DFT results

With r2SCAN meta-GGA, we obtain for tetragonal Y₂Ni₂O₅ [P4₂/m] an elastic constant C44 of 50.02 GPa, a Poisson's ratio (Hill average) of 0.317, a longitudinal speed of sound in a polycrystal of 6.670 km/s, a transverse speed of sound in a polycrystal of 3.455 km/s and an elastic Debye temperature of 511.9 K.
With N12, we obtain for TmVO4 [I41/a] (remark: doubtful: it includes the strain energy of another functional's geometry) a formation energy of -2.65 eV/atom.